DFT results

hexagonal GaN, phosphorus replacing nitrogen (PN), charge +1, spin 1/2, about C1 symmetry, nucleus: Ga with 3 N at 1.90 to 1.92 Å and 1 P at 2.29 Å, 2.29 Å from the atom with the most spin by r2SCAN on HSE06 geometries (remark: the isotropic part lacks core polarization; in a test radical the isotropic part was over 25% off the all-electron value) → isotropic ⁶⁹Ga hyperfine coupling a -80.7 MHz, axial ⁶⁹Ga hyperfine coupling b (A∥ = a + 2b) 18.4 MHz
beta-Ga2O3 [C2/m], complex of an oxygen interstitial and silicon replacing gallium (O_i–Si_Ga), charge 0, spin 1/2, on the Ga site with 4 O at a mean 1.84 Å, about C1 symmetry, nucleus: Ga with 6 O at 1.93 to 2.10 Å, 2.49 Å from the atom with the most spin by PBEsol on HSE06 geometries (remark: this charge is never the stable one; the isotropic part lacks core polarization) → isotropic ⁶⁹Ga hyperfine coupling a -20.7 MHz, axial ⁶⁹Ga hyperfine coupling b (A∥ = a + 2b) -0.62 MHz